First-principles data

With r²SCAN, we obtain for ordered Mg<sub>0.25</sub>Cd<sub>0.75</sub> in Imm2, orthorhombic a ρ of 7.06 g/cm^3, an E<sub>coh</sub> of 1.27 eV/atom and a density of states at the Fermi energy of 0.30 per eV per atom.
Calculations on AcPtH2 in P-6m2 with r²SCAN yield a ρ of 10.69 g/cm^3, an energy above the lowest-energy combination of other phases of 238 meV per atom, an E<sub>coh</sub> of 4.05 eV/atom and a density of states at the Fermi energy of 0.12 per eV per atom.
Calculations on K<sub>3</sub>Y<sub>2</sub>V<sub>3</sub>O<sub>12</sub> in Ia-3d, cubic with r²SCAN yield a ρ of 3.56 g/cm^3, an energy above the lowest-energy combination of other phases of 15 meV per atom and an E<sub>coh</sub> of 5.86 eV/atom.
Calculations on Li4TcRhSi2 in P-4m2 with r²SCAN yield a ρ of 4.45 g/cm^3, an E<sub>coh</sub> of 3.89 eV/atom and a density of states at the Fermi energy of 0.237 per eV per atom.